Q: What does our DFT code (r2SCAN) give for Be-doped BAs (10^18.75 cm⁻³) grown at 900 °C with an anion share of 0.5 (remark: an upper limit)?
A: The log10 of the compensating charge per cm³ is 12.

Q: What does r2SCAN+rVV10 give for tetragonal BiTh2N2 (I4/mmm)?
A: The magnetic moment is 0.00 μB/atom.

Task: estimate the r2SCAN+rVV10 result for orthorhombic CaIn2Te4 (Cccm).
Answer: formation energy -0.82 eV/atom

Q: What does r2SCAN+rVV10 give for trigonal TlI2 (P-3m1)?
A: The density is 6.56 g/cm³, the energy above competing phases is 116 meV/atom, the cohesive energy is 2.13 eV/atom and the states at Fermi level is 0.83 per eV per atom.

Task: estimate the r2SCAN+rVV10 result for the (001) surface of GaHfTe (P4/nmm).
Answer: surface energy 0.45 J/m2

Q: What does DFT (PBE) give for HO–Si(O)(O)–O–Si–CH3 dimers?
A: The strain and crowding energy is 0.39 eV per dimer and the ionisation energy is 4.31 eV.

Q: What does r2SCAN meta-GGA give for ZrO2: monoclinic ZrO2 with 2 Al and 1 Cl added, and 2 Zr removed, in charge state −1, structure 89063f?
A: The energy from the start is -0.44 eV.

Q: What does r2SCANh give for hexagonal La3CuGaS7 (P63)?
A: The largest atomic moment is 0.05 μB and the magnetisation is 0.01 T.

Task: estimate the r2SCAN meta-GGA result for trigonal NaBaLaCl6 (P3).
Answer: magnetic moment 0.00 μB/atom

Task: estimate the r2SCAN+rVV10 result for orthorhombic SrAl2Se4 (Cccm).
Answer: formation energy -1.46 eV/atom

Task: estimate the r2SCAN meta-GGA result for orthorhombic KYTiO4 (Pnma).
Answer: density 3.64 g/cm³, energy above competing phases 51 meV/atom and cohesive energy 6.23 eV/atom

Task: estimate the r2SCAN meta-GGA result for hexagonal MgAl3C3 (P63/mmc).
Answer: largest atomic moment 0.17 μB, magnetisation 0.09 T, size of the spin polarisation at Fermi level 25 % and lead of parallel spins over the best other order 6 meV per magnetic atom

Q: What does r2SCAN meta-GGA give for hexagonal CuTa2PS2 (P63mc)?
A: The density is 8.97 g/cm³, the energy above competing phases is 39 meV/atom, the cohesive energy is 5.79 eV/atom and the states at Fermi level is 0.12 per eV per atom.

Q: What does r2SCAN meta-GGA give for monoclinic K6Gd4O9 (P2/m)?
A: The magnetic moment is 0.00 μB/atom.

Task: estimate the r2SCAN meta-GGA result for an orthorhombic Mg3PdPt4(010) slab (Pbam).
Answer: work function 3.96 eV

Task: estimate the DFT code (PBEsol) result for Si host + 2 B + 1 N − 2 Si (q = −1, config. 819060).
Answer: energy from the start -0.37 eV

Task: estimate the r2SCAN meta-GGA result for Ir3Ga2Sn2 (I4/mmm).
Answer: bulk modulus 112 GPa

Task: estimate the r2SCAN+rVV10 result for AgRe3Se5 (P-1).
Answer: formation energy -0.34 eV/atom

Task: estimate the DFT code (LDA) result for TiN on 2.9 nm HfO2 and 0.4 nm SiO2, cap plane with 1 Al and 1 Y, contact plane with 1 Pt and 1 Ru.
Answer: threshold voltage 0.652 V, log10 of the gate leakage -9.59 A/cm², channel charge 0.823 10¹²/cm², effective work function 4.86 eV and work of separation 7.78 J/m²

Q: What does DFT (PBE) give for tetragonal WAl (P4/nmm)?
A: The calculated band gap is 0.00 eV.

Task: estimate the an optimally tuned hybrid with spin-orbit coupling result for Zn2Ga2S5 (P-4).
Answer: calculated band gap 3.83 eV

Q: What does r2SCAN+rVV10 give for hexagonal NaBaP (P-62m)?
A: The formation energy is -0.99 eV/atom.

Task: estimate the DFT (PBE) result for rock-salt zirconium monoarsenide.
Answer: formation energy -1.10 eV/atom

Task: estimate the r2SCAN meta-GGA result for a cubic Ir2BeAl(110) slab (Fm-3m).
Answer: surface energy 2.66 J/m2

Task: estimate the r2SCAN meta-GGA result for rhombohedral CaMg2Cl6 (R-3).
Answer: electronic permittivity by r2SCAN 2.74

Task: estimate the VASP (PBE, half hole) result for the NC–Si–O–Si–CN dimer under −1% strain.
Answer: N 1s shift -1.17 eV, Si 2p shift of the left atom 1.32 eV and Si 2p shift of the right atom 1.32 eV

Task: estimate the r2SCAN+D4 result for AgSb2Te4 (R3m).
Answer: formation energy -0.04 eV/atom

Q: What does r2SCAN meta-GGA give for a hexagonal Rh7B3(11-20) slab (P63mc)?
A: The surface energy is 2.27 J/m2.

Q: What does our DFT code (PBEsol) give for MgO: MgO with 2 B and 1 H added, and 3 Mg removed, in charge state −2, structure 6b61ee?
A: The energy from the start is 1.43 eV.

Q: What does r2SCAN meta-GGA give for orthorhombic NaGe2N3 (Cmc21)?
A: The formation energy is -0.21 eV/atom.

Q: What does r2SCAN meta-GGA give for Sc2Ni3 (Immm)?
A: The density is 5.93 g/cm³, the energy above competing phases is 56 meV/atom, the cohesive energy is 4.83 eV/atom and the states at Fermi level is 1.08 per eV per atom.

Task: estimate the HSE06+D3 result for orthorhombic ordered Tl3SeI0.5Br0.5 (Pmn21).
Answer: volume 32.0 Å³/atom